PHF + H⁻ channel of DEA to gaseous PH₂F
functional: ωB97M-V//ωB97X-D3(BJ)
remark: not checked against measurements
thermodynamic energy threshold E_thr at 0 K: 2.56 eV

gas-phase EI fragmentation RuI₂(CO)₄ + e⁻ → [RuI₂(CO)₃]⁺ (rearrangement ion) + CO + 2e⁻
functional: ωB97M-V//ωB97X-D3(BJ)
remark: not checked against measurements
thermodynamic energy threshold E_thr at 0 K: 9.54 eV

gas-phase dissociative electron attachment e⁻ + Ti(NMe2)2(OH)2 → Ti(NMe2)(OH)2⁻ + NMe2
functional: B2GP-PLYP-D3(BJ)//ωB97X-D3(BJ)
remark: not checked against measurements; a ground state's spin is unsure
thermodynamic energy threshold E_thr at 0 K: 3.18 eV

Mo(CF₃)F₄⁻ + F dissociation channel of electron attachment to an isolated Mo(CF₃)F₅ molecule
functional: r2SCAN-D4//ωB97X-D3(BJ)
remark: not checked against measurements
thermodynamic energy threshold E_thr at 0 K: 0.51 eV

gas-phase dissociative electron attachment e⁻ + Sn(NHMe)(NEtMe) → Sn(NEtMe)⁻ + NHMe
functional: B2GP-PLYP-D3(BJ)//ωB97X-D3(BJ)
remark: not checked against measurements
thermodynamic energy threshold E_thr at 0 K: 2.31 eV

gas-phase dissociative ionization e⁻ + GeHMe → GeMe⁺ + H + 2 e⁻
functional: PBE0-D3(BJ)//ωB97X-D3(BJ)
remark: not checked against measurements
thermodynamic energy threshold E_thr at 0 K: 9.80 eV

ionizing collision of an electron with a free AsF₂Br molecule producing AsFBr + F⁺ + 2e
functional: r2SCAN-D4//ωB97X-D3(BJ)
remark: not checked against measurements
thermodynamic energy threshold E_thr at 0 K: 22.20 eV

gas-phase dipolar dissociation e⁻ + WOCl₄(OH₂) → WOCl₄⁻ + H₂O⁺ + e⁻
functional: ωB97M-V//ωB97X-D3(BJ)
remark: not checked against measurements
thermodynamic energy threshold E_thr at 0 K: 9.27 eV

the gas-phase dissociative ionization e⁻ + SiCl2(OH)2 → SiCl(OH)2 + Cl⁺ + 2 e⁻
functional: CCSD(T)//ωB97X-D3(BJ)
remark: not checked against measurements
thermodynamic energy threshold E_thr at 0 K: 17.84 eV

gas-phase dissociative electron attachment e⁻ + W(OMe)3 → W(OMe)2 + OCH3⁻
functional: r2SCAN-D4//ωB97X-D3(BJ)
remark: not checked against measurements; a ground state's spin is unsure
thermodynamic energy threshold E_thr at 0 K: 2.43 eV

reaction Co(O)H(g) + e⁻ → CoH⁺(g) + O(g) + 2e⁻
functional: ωB97M-V//ωB97X-D3(BJ)
remark: not checked against measurements; unsure, as CCSD(T) disagrees
thermodynamic energy threshold E_thr at 0 K: 11.72 eV

gas-phase dissociative ionization e⁻ + ZnCl(OPh) → Zn(OPh) + Cl⁺ + 2 e⁻
functional: ωB97M-V//ωB97X-D3(BJ)
remark: not checked against measurements
thermodynamic energy threshold E_thr at 0 K: 17.45 eV